DFT results

formula  symmetry  method  atomic volume [A^3/atom]
AuInSSe  #160  PET-OMat-S (machine-learned potential)  21.4